According to r2SCAN meta-GGA, SnCdAgCuSe2Te2 (P1) has a density of 5.838 g/cm³, a mean distance to the nearest neighbour of 2.541 Å, a lattice constant a of 6.176 Å, a lattice constant b of 6.195 Å, a lattice constant c of 7.420 Å and a mean distance from the Sn site to its 4 nearest neighbours of 2.693 Å.
According to GGA-PBEsol, Mn2Co21B6 (Fm-3m) (-0.75% biaxial strain in the (001) plane) has a density of 8.734 g/cm³, a mean distance to the nearest neighbour of 2.072 Å, a shortest distance from Mn to its first shell of neighbours of 2.309 Å, a longest distance from Mn to its first shell of neighbours of 2.309 Å and a strain normal to the (001) plane of 0.673 %.
At the GGA-PBEsol level, Cr3NiP4 (P-1) (remark: not the ground state) shows a density of 5.925 g/cm³, a mean distance to the nearest neighbour of 2.273 Å, a lattice constant a of 6.064 Å, a lattice constant b of 6.091 Å and a lattice constant c of 6.634 Å.
At the r2SCAN meta-GGA level, Rh7Al (Fm-3m) (-2.25% biaxial strain in the (001) plane) shows a density of 11.59 g/cm³, a mean distance to the nearest neighbour of 2.625 Å, a shortest distance from Rh to its first shell of neighbours of 2.625 Å, a longest distance from Rh to its first shell of neighbours of 2.686 Å and a strain normal to the (001) plane of 2.258 %.
At the r2SCAN meta-GGA level, Hf3Ir4Si4 (Immm) shows a density of 13.75 g/cm³, a mean distance to the nearest neighbour of 2.485 Å, a lattice constant a of 3.883 Å, a lattice constant b of 6.853 Å, a lattice constant c of 12.86 Å and a mean distance from the Ir site to its 10 nearest neighbours of 2.705 Å.
According to r2SCAN meta-GGA, GaMn4V3 (R-3m) (remark: doubtful) has a density of 6.730 g/cm³, a mean distance to the nearest neighbour of 2.575 Å, a lattice constant a of 4.254 Å, a lattice constant c of 20.89 Å and a mean distance from the Ga site to its 14 nearest neighbours of 2.777 Å.
According to r2SCAN meta-GGA, Mg2LiCd3Cu2 (C222) has a density of 6.259 g/cm³, a mean distance to the nearest neighbour of 2.865 Å, a lattice constant a of 5.767 Å, a lattice constant b of 8.267 Å, a lattice constant c of 5.787 Å and a mean distance from the Li site to its 12 nearest neighbours of 2.893 Å.
At the HSE06 hybrid DFT level, Na2BrI (P4/mmm) (P2/m order with 67% unlike pairs) shows a density of 3.433 g/cm³ and a mean distance to the nearest neighbour of 3.121 Å.